PtSe2/CuInP2Se6 heterostructure (monolayer on polar monolayer), cells: √3×√3 on 1×1, rotation: 30°, strained to fit: polar layer, its dipole: away from PtSe2, its contact side: without Cu
functional: rev-vdW-DF2
remark: not checked against measurements
E_b: 19.61 meV/Å²
d_int (distance between the layers' facing atomic planes): 2.960 Å
electrostatic potential offset of the upper vacuum from the lower vacuum: -0.497 V

a-SiO2 with a surface OH coverage of 4.1 per nm², reaction [C6H4N3]* + MoO2Cl2 → Cl* + [C6H4N3]MoO2Cl at a full inhibitor layer of benzotriazole (bound by benzotriazole + OH* → C6H4N3* + H2O; 2.1 per nm²), 1.45 nm² of surface per supercell
functional: r2SCAN+rVV10
remark: not checked against measurements; one patch of a glass that a learned potential made; the slab has a lower form
energy of the adsorbed products relative to the separated reactants: -0.23 eV
energy of the separated products relative to the separated reactants: 0.60 eV

corundum (Al2O3), zirconium-on-aluminum substitution (ZrAl), charge -1, spin 1, about C3 symmetry, nucleus: Zr with 6 O at 2.12 to 2.23 Å, part of the defect and with the most spin
functional: r2SCAN on HSE06 geometries
remark: not checked against measurements
⁹¹Zr quadrupole coupling constant C_Q: -62.5 MHz

La on Hf's site in a stack of amorphous HfO2 and amorphous SiO2 between TiN(001) electrodes with 1.7 more O per nm², site 2.9 Å from the electrode's outer plane (interface 1, amorphous HfO2), 1 N + 6 O neighbours, 8.6×10¹³ /cm²
functional: r2SCAN
remark: one site in one model; includes a wider rearrangement of the stack; only its sign was checked against measurements
shift in electron barrier height (positive if the EWF increases): -0.07 eV

P63mc 4H-SiC with 6.25% Al occupancy of the Si sublattice (3.0×10²¹ cm⁻³), neutral dopant in a periodic supercell, hexagonal site with 4 C neighbors, undoped r2SCAN lattice parameters, 3m site symmetry, without SOC
functional: LAK on r2SCAN geometries
remark: the same calculation in HSE06 missed its lab check; another form is close in energy, and other methods may prefer it
computed E_g(doped) − E_g(undoped), taken between host-like band edges: -0.094 eV

Si–N bond rupture upon HCl attack on the silicon nitride model compound SiF3-NHSiH3 in aqueous media, explicit solvation by 3 extra waters, 1 molar etchant in preassociated form, associative channel
functional: PBE0-D3(BJ)/SMD//B3LYP-D4
remark: this method missed its lab check; the change with temperature is unreliable; ωB97M-V's Si-N barriers are far below those from measured etch rates
log₁₀(k_TST/s⁻¹) per bond (80 °C, [preassociated etchant] = 1 M): 3.8

second transition state in the aqueous cleavage of the Si-O bond of SiH(OSiH3)2-OSiH3 (a cluster model of hydrogen silsesquioxane) by OH⁻, 3 further explicit waters, etchant at 1 mol/L, associative path; at this point: Si-O breaks
functional: ωB97M-V/SMD//B3LYP-D4
WBI of the Si–O bond to the leaving group: 0.17
net atomic charge of the silicon centre from intrinsic atomic orbitals: 1.64 e
partial charge on the leaving oxygen from intrinsic atomic orbital analysis: -1.03 e

one Pb atom on free-standing graphene with a six-atom hole (one ring)
functional: rev-vdW-DF2 on r2SCAN+rVV10 geometries
remark: not checked against measurements; assumes that the spin changes freely; leaving the opening costs more; this method shows no barrier at that structure
through-plane migration barrier across the sheet from the landing site: -0.01 eV